compound	theory	remark	formation energy E_f with respect to gaseous HF, PH₃ and H₂ [eV]
PF adsorbed on the Pt(111) surface	r²SCAN+rVV10//rev-vdW-DF2	the same calculation in rev-vdW-DF2 missed its lab check	-3.18